Calculated properties

When Sc2FeAl3 (R-3m) is calculated with optB88-vdW, the density of states within about 0.2 eV of the Fermi energy is 0.911 states/eV per atom, the degree of spin polarisation around E_F is -19.01 % and the largest atomic spin magnetic moment is 1.788 Bohr magnetons.